Calculated properties

With DFT-LDA, we obtain for the (010) surface of KCaBrI2 [P21/m] (4.6 Å film) an ionization potential of 6.45 eV.

With r2SCAN meta-GGA, we obtain for the BaCaCdAs2 (010) surface [Cmc2_1] (8.8 Å film) an ionization potential of 2.50 eV.

Calculations on an isolated sheet of Cu2SnCl6 [R3] (1 layer) with DFT-LDA yield an ionization potential of 6.29 eV.

Calculations on the ordered Cd0.2Zn0.8Te (010) surface [Cm] (4.3 Å film) with r2SCAN meta-GGA yield an ionization potential of 5.61 eV.

Calculations on a sheet of Ge3S2I2 [C2/m] (2 layers) with r2SCAN+rVV10 yield an ionization potential of 5.26 eV.

Calculations on the GaBiTe2 (10-10) surface [R-3m] (5.1 Å film) with TASK yield an ionization potential of 4.29 eV.

Calculations on an isolated sheet of ScBi2SbTe6 [Pm] (1 layer) with HISS (remark: doubtful) yield an ionization potential of 5.80 eV.

Calculations on the Ti2Pt2GaSb (110) surface [I-42d] (10.7 Å film) with TASK yield an ionization potential of 3.85 eV.

Calculations on the Ra2CaWO6 (110) surface [Fm-3m] (12.0 Å film) with r2SCAN meta-GGA yield an ionization potential of 5.24 eV.

Calculations on the Be2ZnSe3 (010) surface [Cc] (11.3 Å film) with r2SCAN meta-GGA yield an ionization potential of 6.08 eV.

Calculations on the KGa (010) surface [Pnma] (8.9 Å film) with DFT (PBEsol) yield an ionization potential of 2.47 eV.

Calculations on the cubic dimagnesium germanide (110) surface (6.7 Å film) with HSE06 hybrid DFT yield an ionization potential of 4.21 eV.